Computed values

compound	system	functional	remark	result
the gas-phase reaction YCp2(SH) → YCp2 + SH	-	a collision-limit estimate on CCSD(T)//PBE0-D3(BJ)	not checked against measurements; the program warned about an electronic state	log10 of an upper bound on the high-pressure rate constant in s⁻¹ (200 °C) -28.4; log10 of an upper bound on the high-pressure rate constant in s⁻¹ (300 °C) -20.4; log10 of an upper bound on the high-pressure rate constant in s⁻¹ (400 °C) -14.8
gaseous C2F5Br⁻	doublet, anion of: bromopentafluoroethane	ωB97X-D3(BJ)	-	highest Hirshfeld spin population on one F atom 0.06; lowest Hirshfeld spin population on one C atom 0.05; highest Hirshfeld spin population on one C atom 0.51; Hirshfeld spin population on the Br atom 0.30
Ti-doped ZnO (P63mc, 2.08% of Zn sites substituted, 8.8×10²⁰ cm⁻³)	periodic charge-neutral doping, pristine r2SCAN lattice constants, SOC not included	LAK on r²SCAN geometries	not checked against measurements	shift of the valence band edge on doping (aligned at the host's cores) -0.016 eV; spectral weight kept by the valence band edge 85 %; share of the valence band edge on Ti 0.1 %; shift of the conduction band edge on doping (aligned at the host's cores) -0.012 eV; spectral weight kept by the conduction band edge 99 %; share of the conduction band edge on Ti 0.6 %
m-hafnium oxide	Se atom occupying an O lattice site (SeO), O site with Hf coordination number 3 and average bond distance 2.08 Å, supercell moment 0 μB for charge +4, 1 μB for charge +3, metastable atomic arrangement for charge +4	HSE06 + one-dimensional multiphonon theory	it has rearranged away from the named sites; one charge is never the lowest (negative U); the host also self-traps holes; the repulsion is overstated; such values missed their lab check badly, and real capture can be far faster	direct multiphonon capture cross-section at 300 K (hole capture at charge +3) 1.8e-21 cm²; direct multiphonon capture cross-section at 150 K (hole capture at charge +3) 1.5e-23 cm²; direct multiphonon capture cross-section at 450 K (hole capture at charge +3) 1.6e-20 cm²; direct multiphonon capture coefficient at 300 K (hole capture at charge +3) 1.2e-14 cm³/s; activation energy of the capture cross-section near 300 K (hole capture at charge +3) 0.15 eV